1. MoOCl* → MoO* + Cl* on Mo(110): harmonic transition-state theory on rev-vdW-DF2 (remark: this method missed its lab check on barriers) log10(kf/s⁻¹) at 200 °C 8.5, log10(kf/s⁻¹) at 300 °C 9.2, log10(kf/s⁻¹) at 400 °C 9.7, base-10 logarithm of the per-site reverse rate constant in s⁻¹ at 300 °C and unit coverages 10.6
2. the reaction CH3C(CH)CH2* → CH2C(CH)CH2* + H* on Ru(10-15): harmonic transition-state theory on rev-vdW-DF2 (remark: this method missed its lab check on barriers) log10(kf/s⁻¹) at 200 °C 13.0, log10(kf/s⁻¹) at 300 °C 13.1, log10(kf/s⁻¹) at 400 °C 13.0, base-10 logarithm of the per-site reverse rate constant in s⁻¹ at 300 °C and unit coverages 6.6